- Zr2AuAg [Cmmm]: PBEsol formation energy -0.31 eV per atom
- rock-salt HfC [Fm-3m], +1% uniaxial strain along [110]: rVV10 volume 12.9 Å³ per atom